Calculated properties

Task: estimate the r2SCAN result for the titanium vanadium indium nitride Ti2V4In3N3 in C2/c.
Answer: max. atomic-sphere spin moment ms 1.20 μ_B and stabilization energy of the best altermagnetic state over the best competing magnetic state -78 meV per magnetic atom

Q: What does r2SCAN shifted to the HSE06 gap give for Y3In2Ga3O12 in Ia-3d?
A: The direct absorption edge (α = 10 μm⁻¹) is 5.59 eV, the absorption coefficient at 589 nm from direct transitions is 0.00 per μm and the theoretical maximum power conversion efficiency of a 0.5 μm thick solar cell from direct absorption is 0.0 %.

Task: estimate the r2SCAN result for intermetallic SrMg3In2 in C2/m.
Answer: unscreened Drude plasma frequency ħω_p 3.92 eV, unscreened plasma energy (minimum over polarisation directions) 2.89 eV, lowest volume plasmon energy Ep 10.71 eV, Q_LSP (−ε′/ε″) at 633 nm 0.22, opaque-surface solar absorptance α_sol 36 % and daylight transmittance of a 10 nm film 19 %

Task: estimate the r2SCAN result for intermetallic Ca4Ag2Au in R-3m.
Answer: absorptive part of the interband relative permittivity at 3 eV 4.5 and absorptive part of the interband relative permittivity at 5 eV 2.6